DFT results

* W2C (P-31m), sodium hopping between interstitial positions: DFT-r2SCAN q_Bader(Na) at the transition state 0.68 e, m_Na at the TS 0 Bohr magnetons, V_rel (saddle point) 15.3 Å^3, d_min(Na-W) at the TS 2.29 angstrom, d_min(Na-C) at the TS 2.42 angstrom
* Mo2N (I4_1/amd), Na_{i}: DFT-r2SCAN Bader charge on Na 0.73 e, Na site moment, m(Na) 0 Bohr magnetons, defect relaxation volume 19.3 Å^3, closest Na-N contact 2.31 angstrom, closest Na-Mo contact 2.31 angstrom
* Re (P6_3/mmc), vacancy-mediated migration of sodium, on Re's site, paired with a vacancy of Re: DFT-r2SCAN Q_Bader(Na), lowest-energy state 0.73 e, local magnetic moment on Na in the most stable configuration 0 Bohr magnetons, ΔV_rel (ground state) -1.4 Å^3, minimum Na-Re distance in the ground state 2.71 angstrom
* NbC (Fm-3m), vacancy-mediated migration of sodium, on Nb's site, paired with a vacancy of Nb: DFT-r2SCAN q_Bader(Na) at the transition state 0.80 e, m_Na at the TS 0 Bohr magnetons, V_rel (saddle point) 4.9 Å^3, d_min(Na-C) at the TS 2.30 angstrom, d_min(Na-Nb) at the TS 2.97 angstrom
* W (Pm-3n), Na_{W}, the lowest of the inequivalent sites: DFT-r2SCAN Bader charge on Na 0.72 e, Na site moment, m(Na) 0 Bohr magnetons, defect relaxation volume 0.8 Å^3, closest Na-W contact 2.56 angstrom
* Ag (Fm-3m), vacancy-mediated migration of sodium, on Ag's site, paired with a vacancy of Ag: DFT-r2SCAN Q_Bader(Na), lowest-energy state 0.78 e, local magnetic moment on Na in the most stable configuration 0 Bohr magnetons, ΔV_rel (ground state) -1.1 Å^3, minimum Na-Ag distance in the ground state 2.87 angstrom
* Na_i in amorphous W36Si14N50, relaxed from the largest voids, mean over sites: DFT-r2SCAN (remark: a learned potential made the glass) Na Bader charge at the local minimum 0.86 e, atomic volume of Na at its relaxed site from Bader analysis 8.0 Å^3, magnetic moment on Na at its relaxed site 0 Bohr magnetons, nearest-neighbor distance of Na in the relaxed structure 2.26 angstrom
* Ni3Si (Pm-3m), Na migration by the vacancy mechanism, on Ni's site, paired with a vacancy of Ni: DFT-r2SCAN Q_Bader(Na), lowest-energy state 0.74 e, local magnetic moment on Na in the most stable configuration 0 Bohr magnetons, ΔV_rel (ground state) 5.1 Å^3, minimum Na-Ni distance in the ground state 2.40 angstrom, minimum Na-Si distance in the ground state 2.52 angstrom